DFT results

crystal  symmetry  method  remark  mixing energy relative to MgO and ZnO in the Pm-3n structure [meV/atom]
Mg5ZnO6  P-4m2, no. 115  LDA  doubtful: it includes the strain energy of another functional's geometry  -2.951